## ordered BiBr0.5Cl2.5, 2D sheet
r²SCAN results
remark: doubtful: the cell and its end members may not have kept one structure
energy of mixing from BiBr3 and BiCl3 as such sheets: 0.438 meV/atom